{"formula": "Ga2AgPd2Sc", "sg": "P-3m1", "xc": "r2SCAN meta-GGA", "reflectivity at 450 nm [%]": 42, "reflectivity at 550 nm [%]": 48, "reflectivity at 633 nm [%]": 64, "reflectivity at 650 nm [%]": 66}
{"formula": "GaRhMg2Sr", "sg": "P4/mmm", "xc": "r2SCAN meta-GGA", "reflectivity at 450 nm [%]": 46, "reflectivity at 550 nm [%]": 40, "reflectivity at 633 nm [%]": 37, "reflectivity at 650 nm [%]": 37}
{"formula": "BiRhBa", "sg": "C2/m", "xc": "r2SCAN+rVV10", "reflectivity at 450 nm [%]": 37, "reflectivity at 550 nm [%]": 43, "reflectivity at 633 nm [%]": 49, "reflectivity at 650 nm [%]": 49}
{"formula": "Hf4GaN2", "sg": "Cmcm", "xc": "r2SCAN meta-GGA", "reflectivity at 450 nm [%]": 43, "reflectivity at 550 nm [%]": 48, "reflectivity at 633 nm [%]": 52, "reflectivity at 650 nm [%]": 52}
{"formula": "Sn4BiTe2Se", "sg": "P2/m", "xc": "r2SCAN+rVV10", "reflectivity at 450 nm [%]": 74, "reflectivity at 550 nm [%]": 73, "reflectivity at 633 nm [%]": 75, "reflectivity at 650 nm [%]": 75}
{"formula": "Bi2La4N", "sg": "I4/mmm", "xc": "r2SCAN+rVV10", "reflectivity at 450 nm [%]": 33, "reflectivity at 550 nm [%]": 35, "reflectivity at 633 nm [%]": 33, "reflectivity at 650 nm [%]": 32}
{"formula": "BiY3P2", "sg": "P-3m1", "xc": "r2SCAN+rVV10", "reflectivity at 450 nm [%]": 35, "reflectivity at 550 nm [%]": 39, "reflectivity at 633 nm [%]": 40, "reflectivity at 650 nm [%]": 41}
{"formula": "Sn2CuHf6", "sg": "P-62m", "xc": "r2SCAN meta-GGA", "reflectivity at 450 nm [%]": 47, "reflectivity at 550 nm [%]": 52, "reflectivity at 633 nm [%]": 54, "reflectivity at 650 nm [%]": 55}
{"formula": "InAg9Mg2", "sg": "P4/mmm", "xc": "r2SCAN meta-GGA", "reflectivity at 450 nm [%]": 59, "reflectivity at 550 nm [%]": 74, "reflectivity at 633 nm [%]": 88, "reflectivity at 650 nm [%]": 90}
{"formula": "Sn6NiSr2", "sg": "P-3m1", "xc": "r2SCAN meta-GGA", "reflectivity at 450 nm [%]": 61, "reflectivity at 550 nm [%]": 61, "reflectivity at 633 nm [%]": 63, "reflectivity at 650 nm [%]": 63}
{"formula": "Y8Sb3Te4S", "sg": "R-3m", "xc": "r2SCAN+rVV10", "reflectivity at 450 nm [%]": 30, "reflectivity at 550 nm [%]": 28, "reflectivity at 633 nm [%]": 25, "reflectivity at 650 nm [%]": 24}
{"formula": "Ga3IrY3", "sg": "C2/m", "xc": "r2SCAN meta-GGA", "reflectivity at 450 nm [%]": 42, "reflectivity at 550 nm [%]": 45, "reflectivity at 633 nm [%]": 47, "reflectivity at 650 nm [%]": 47}